| Crystal | Space group | System | Theory | Remark | Result | experimental value |
|---|---|---|---|---|---|---|
| hcp elemental rhodium | - | P = 3 GPa | r2SCAN | - | lattice constant a 2.697 Å; lattice constant c 4.340 Å; density 12.50 g/cm³; mean distance to the nearest neighbour 2.671 Å; shortest distance from Rh to its first shell of neighbours 2.671 Å; longest distance from Rh to its first shell of neighbours 2.697 Å | Rh (ccp, Fm-3m) at ambient pressure: density 12.41 g/cm³ (293 K) |
| FeAs4 | C2/c | +3% biaxial strain in the (100) plane | PW91 | doubtful: the gap is so narrow that the bands may be crossed or inverted | calculated band gap 0.07 eV | - |
| AlInCu2O4 | C2/m | - | SevenNet-l3i5 (machine-learned potential) | - | volume 12.2 Å³/atom | - |
| Al3Ga2InN6 | Cm | - | r2SCAN | - | volume 11.5 Å³/atom | - |
| Sn2SiGeO8 | Pmmm | - | PBEsol | - | mean electron effective mass 0.22 m_e | - |
| NiSe (nickel monoselenide) | P42/mmc | -1.5% uniaxial deformation along [001] | PBEsol | without LO-TO splitting | highest zone-center phonon frequency 319 cm-1 | - |
| CoIrRu | P3m1 | biaxial ε∥ = -2.25%, (0001) plane | PBEsol | - | volume 12.3 Å³/atom | - |
| 4H-Au | P63/mmc | +0.75% uniaxial strain along [0001] | RPBE | - | mean Fermi velocity 13.41 10⁵ m/s | - |
| Ni2CoSi6 | Immm | biaxial ε∥ = -1.6%, (001) plane | MACE-MPA-0 (machine-learned potential) | - | volume 13.0 Å³/atom | - |
| CdPbTe2 | P3m1 | - | HSE06 | - | calculated band gap 1.01 eV | - |
| ZnSnTe2 | P4/mmm | - | PBEsol | - | density of states within about 0.2 eV of the Fermi level 0.600 states/eV per atom; mean Fermi velocity 7.075 10⁵ m/s | - |
| Ti5C2N3 | R-3m | - | PBEsol | - | formation energy -1.55 eV/atom | - |
| trigonal Te | P3121 | - | PBE+D3 | - | lowest optical phonon at the zone centre (negative if imaginary) 82.30 cm⁻¹ | - |
| Ge2ZrTiO6 | P4/mmm | - | mBJ | doubtful | hole mass (harmonic mean over directions) 1.764 m_e | - |
| ZnCs3Cl5 | I4/mcm | uniaxial ε_[100] = +1.5%, ε⊥ = 0 | PBE | - | mean electron effective mass 0.42 m_e | - |
| Rb2ScAgCl6 | P4/mmm | +3% uniaxial strain along [110] | PBEsol | - | mean transverse strain -0.603 % | - |